[r2SCAN-D4//ωB97X-D3(BJ)] post-reaction complex of the ligand exchange TaH₂Cl₃ + AlH₃ → TaH₃Cl₂ + AlH₂Cl in the gas phase, multiplicity: singlet (remark: not checked against measurements): ΔH(298 K) relative to separated reactants = -163.6 kJ/mol
[PBE0-D3(BJ)//ωB97X-D3(BJ)] the reactant complex of the gas-phase oxidative addition Ru(Me-amd)2(CO) + CH4 → RuH(Me-amd)2(CH3)(CO), singlet; Me-amd: N,N'-dimethylacetamidinate (remark: not checked against measurements): ΔH(298 K) relative to separated reactants = -20.1 kJ/mol
[PBE0-D3(BJ)//ωB97X-D3(BJ)] product complex of the gas-phase ligand exchange Cu(dmap)2 + Al(CH3)3 → Cu(dmap)(CH3) + Al(dmap)(CH3)2, doublet; dmap: 1-dimethylamino-2-propoxide (remark: not checked against measurements): ΔH(298 K) relative to separated reactants = -223.8 kJ/mol
[ωB97M-V//ωB97X-D3(BJ)] gas-phase complex formed between HfCl₄ and CH₃C(O)OH before protolysis releases HCl and leaves Hf(CH₃C(O)O)Cl₃, multiplicity: singlet (remark: not checked against measurements): ΔH(298 K) relative to separated reactants = -90.4 kJ/mol
[ωB97M-V//ωB97X-D3(BJ)] reactant complex of the gas-phase protolysis MoO₂F₂ + CH₃CH(CH₃)OH → MoO₂(CH₃CH(CH₃)O)F + HF, multiplicity: singlet (remark: not checked against measurements): ΔH(298 K) relative to separated reactants = -67.0 kJ/mol
[r2SCAN-D4//ωB97X-D3(BJ) (ωB97X-V for some structures)] the reactant complex of the gas-phase oxidative addition Ru(cymene) + Si2H6 → Ru(cymene)(SiH3)2, triplet; cymene: p-cymene (remark: not checked against measurements): ΔH(298 K) relative to separated reactants = -14.0 kJ/mol
[PBE0-D3(BJ)//ωB97X-D3(BJ)] reactant complex of the gas-phase protolysis Ti(CH3CH(CH3)O)4 + HI → Ti(CH3CH(CH3)O)3I + CH3CH(CH3)OH, multiplicity: singlet (remark: not checked against measurements): ΔH(298 K) relative to separated reactants = -43.5 kJ/mol
[ωB97M-V//ωB97X-D3(BJ)] intermediate of the gas-phase reaction Ru(C2H5)Cp(CO)2 + C6H5OH → Ru(OC6H5)Cp(CO)2 + C2H6, singlet, whose only reacting bonds are the old Ru-C and the new H-C, off the path; second reactant: a molecular model of a phenolic hydroxyl; surface modeled: an oxidised carbon mask, or a resist (remark: not checked against measurements): ΔH(298 K) relative to separated reactants = 144.3 kJ/mol